Formula	Space group	System	Theory	Surface energy [J/m²]
NbAs	I4_1md	(100) facet, 5.2 Å thick film	PET-OMat-S (machine-learned potential)	2.17